Computed values

wolframite-type indium niobate, +1.5% strain applied along the [010] axis; evGW@r2SCAN (remark: doubtful: the step to a band edge, which was taken from another method's bands, may not hold here); calculated electronic band gap: 5.5 eV
Ag₆Au₂Fe in C2/m; PBEsol; total magnetic moment per atom: 0.3 μB per atom
TaMo3Se6Te2 in Cm, +2% uniaxial strain along [100]; HSE06+D3(BJ); density of states N(E) averaged over approximately E_F ± 0.4 eV: 0.306 states/eV per atom
Al₄Ag in R3̄m, -1.2% strain applied along the [11̄00] axis; HISS; calculated electronic band gap: 0.0 eV
AgCo₂Ru₂ in I4mm, cell parameters taken from Ru₂Co₂Cu; PET-OMat-S (machine-learned potential); polycrystalline shear modulus in the Voigt-Reuss-Hill approximation: 125.8 GPa; modulus of elasticity (Hill average): 332.2 GPa; elastic stiffness coefficient c11: 490.1 GPa; elastic stiffness coefficient c12: 164.3 GPa; elastic stiffness coefficient c13: 263.9 GPa; elastic stiffness coefficient c33: 405.3 GPa
C₄N₅Se₃ in P1̄, biaxial ε_∥ = +2%, (001) plane; rVV10; ΔE vs. the undeformed cell: 1.791 meV atom⁻¹; ⟨σ_∥⟩ (tension positive): 0.868 GPa
ZrCaN₂ in I4̄2d; HSE06; calculated minimum vertical band gap: 3.754 eV
PbNb₈ in I4/mmm; GFN1-xTB (tight binding); polycrystalline shear modulus in the Voigt-Reuss-Hill approximation: 36.62 GPa; modulus of elasticity (Hill average): 96.48 GPa; elastic stiffness coefficient c11: 118.5 GPa; elastic stiffness coefficient c12: 74.48 GPa; elastic stiffness coefficient c13: 69.61 GPa; elastic stiffness coefficient c33: 128.7 GPa